{"compound": "stepped W(110) surface with a single Mg adatom at a close-packed step", "method": "DFT (PBEsol)", "remark": "the same calculation in r2SCAN+rVV10 missed its lab check on metal adatoms", "atomic adsorption energy at the ascending step edge, relative to the free atom (negative if bound) [eV]": -2.872}
{"compound": "third TS in the oxidation of the Cd-Te linkage of Cd(OH)(H2O)2-TeH (cluster model of CdTe) by H2O2 in water", "system": "3 further explicit waters, etchant at 1 mol/L, multistep oxidation; at this point: Cd-O forms", "method": "B3LYP-D4/C-PCM", "Cd–Te(leaving group) distance [angstrom]": 2.845, "imaginary-mode frequency νi (magnitude) [cm-1]": 71, "bond-forming Cd–O distance [angstrom]": 2.824, "forming bond–leaving group bond angle [degrees]": 91}
{"compound": "4H-SiC", "space_group": "P63mc, hexagonal", "system": "F–Si complex (F_C–Si_C), 4H polytype, charge +3, on the C site with 4 Si at 1.89 Å, atom: C with 4 Si at 1.81 to 1.92 Å, 3.1 Å from the defect", "method": "HSE06 ΔSCF on r2SCAN geometries", "remark": "such values missed their lab check", "C 1s core-level shift relative to the same site in the perfect crystal [eV]": 1.50, "C 1s core-level shift with respect to the site-averaged pristine bulk value [eV]": 1.47}
{"compound": "gas-phase dissociation Mo(NtBu)F → MoF + NtBu", "method": "CCSD(T)//ωB97X-D3(BJ)", "remark": "not checked against measurements; some of this molecule's thresholds have a large triples correction", "BDE(0 K) [eV]": 5.15}